First-principles data

Crystal & Space group & Theory & Compression modulus [GPa] \\
\hline
C5 Nb1 Si4 & No. 119 & PBEsol & 212 \\
Pd3 Zr1 & No. 139 & PET-OMAD-S (machine-learned potential) & 172 \\